First-principles data

crystal & system & functional & remark & log10(net TOF / s⁻¹) at 250 °C, without competing reactions & log10(net TOF / s⁻¹) at 400 °C, without competing reactions & log10(net TOF / s⁻¹) at 550 °C, without competing reactions \\
\hline
amorphous SiO$_{2}$ with 4.1 OH/nm² & reaction O-H* + MoO2Cl2 → O-MoO2Cl* + HCl at a full inhibitor layer of butylphosphonic acid (bound by BuPO3H2 + OH* → PC4H10O3* + H2O; 3.4 per nm²), less one molecule per cell,, 1.45 nm² periodic slab, gas held at 10 Pa & transition-state theory on r²SCAN+rVV10 & not checked against measurements; an unconfirmed saddle; one patch of a glass that a learned potential made; the separated products may be too high; the slab has a lower form; with estimated vibrations & 0.5 & 0.4 & 0.3 \\